Formula  Symmetry  measured  Functional  Remark  Formation enthalpy [eV atom⁻¹]
K4Cl3Br  R-3m  -  PET-MAD-S 1.6 (machine-learned potential)  -  -2.2
ORb  F4̄3m  Rb2O2 (Immm): formation enthalpy = -472 kJ/mol (298 K)  DFT (LDA)  -  -0.5
orthorhombic Fe3B  Pnma  -  DFT-r2SCAN  -  -0.2
Pt4GeSi3  Pmc21  -  rSCAN  doubtful: it includes the strain energy of another functional's geometry  -0.6